Computed values

## interstitial Co atom in a-SiO₂ with an OH:Si ratio of 1:6, charge q = +1, average of all cells
DD-PBE0 on r2SCAN geometries results
remark: not checked against measurements; the glass is a bond-switching model
overall barrier to travel 10 Å from the most stable position: 0.92 eV

## an extra Ni atom in amorphous La2Si2O7, charge +1, mean over cells
r2SCAN+rVV10 on r2SCAN geometries results
remark: not checked against measurements; a learned potential made the glass; may be too low, as a lower state was found; a lower path may be missing
overall barrier to travel 10 Å from the most stable position: 1.72 eV

## interstitially incorporated Sr in amorphous Ta₂O₅, charge q = +2, average of all cells
DD-PBE0 on r2SCAN geometries results
remark: not checked against measurements; a learned potential made the glass; a lower path may be missing
overall barrier to travel 10 Å from the most stable position: 3.03 eV

## interstitially incorporated Co in amorphous GeSe, charge q = +1, average of all cells
r2SCAN+rVV10 on r2SCAN geometries results
remark: not checked against measurements; a learned potential made the glass; charge or spin leaves the guest in some cells; an electronic state is unsure
overall barrier to travel 10 Å from the most stable position: 1.51 eV

## interstitially incorporated Ir in amorphous Si₄O₅N₂, charge q = 0, average of all cells
HSE06 on r2SCAN geometries results
remark: not checked against measurements; a learned potential made the glass
overall barrier to travel 10 Å from the most stable position: 3.86 eV

## interstitial Sn in H-free amorphous SiOC at 9% C, charge q = 0, average of all cells
PBEsol on r2SCAN geometries results
remark: not checked against measurements; the glass is a bond-switching model; a lower path may be missing
overall barrier to travel 10 Å from the most stable position: 2.96 eV

## interstitially incorporated Ni in amorphous Si₄O₅N₂, charge q = 0, average of all cells
r2SCAN+rVV10 on r2SCAN geometries results
remark: not checked against measurements; a learned potential made the glass; a saddle is unconfirmed
overall barrier to travel 10 Å from the most stable position: 2.61 eV

## interstitially incorporated Ru in amorphous MgAl₂O₄, charge q = 0, average of all cells
PBEsol on r2SCAN geometries results
remark: not checked against measurements; a learned potential made the glass
overall barrier to travel 10 Å from the most stable position: 3.03 eV

## interstitial Ni in PSG, P/Si = 0.125, charge q = +1, average of all cells
r²SCAN results
remark: not checked against measurements; the glass is a bond-switching model
overall barrier to travel 10 Å from the most stable position: 1.19 eV

## interstitially incorporated Pt in amorphous Si₃N₄, charge q = 0, average of all cells
DD-PBE0 on r2SCAN geometries results
remark: not checked against measurements; a learned potential made the glass; the guest binds to a flaw of the glass in some cells; a lower path may be missing; the glass settles at the lowest site, which raises the barrier
overall barrier to travel 10 Å from the most stable position: 3.81 eV

## interstitially incorporated Sn in amorphous Si₂N₂O, charge q = 0, average of all cells
HSE06 on r2SCAN geometries results
remark: not checked against measurements; a learned potential made the glass; the guest binds to a flaw of the glass in some cells; an electronic state is unsure
overall barrier to travel 10 Å from the most stable position: 4.40 eV

## Rh_i in a-SiCN:H ([H] = 21 at.%), charge q = 0, average of all cells
PBEsol on r2SCAN geometries results
remark: not checked against measurements; the glass is a bond-switching model; the guest binds to a flaw of the glass in some cells; a saddle is unconfirmed
overall barrier to travel 10 Å from the most stable position: 2.50 eV